According to r2SCAN+rVV10, a Zr atom (bonded to 4 N, and to N of the surface) of intact adsorbed Zr(NMe2)4 on bare TiN (100) substrate (coverage 0.86 per nm²) has a smallest bonded Zr–N distance of 2.12 Å, a longest Zr-N bond distance of 2.22 Å, a Zr–N(surf) bond length of 2.34 Å and a height h above the top non-H atom of the adsorbate-free slab of 2.4 Å. According to r2SCAN+rVV10, a Zr atom (bonded to 4 N, and to O of the surface) of intact adsorbed Zr(NMe2)4 on amorphous HfO2 surface at a coverage of 6.7 OH per nm² (coverage 0.84 per nm²) (remark: one small patch, and a learned potential made the glass; at best metastable, as a reacted form is lower; a bond of the surface opens) has a smallest bonded Zr–N distance of 2.06 Å, a longest Zr-N bond distance of 2.29 Å, a Zr–O(surf) bond length of 2.16 Å and a height h above the top non-H atom of the adsorbate-free slab of 1.8 Å.